{"formula": "P diffusion along the Σ9 (221)[1-10] symmetric tilt grain boundary in fcc Ir", "xc": "DFT-PBEsol", "remark": "the same calculation in r2SCAN missed its lab check", "energy of the substitutional P above the most stable state of P there [eV]": 0.65, "energy of the pair of substitutional P and a vacancy on Ir sites above the most stable state of P there [eV]": 1.71, "energy of the P interstitial or interstitialcy above the most stable state of P there [eV]": 0.00}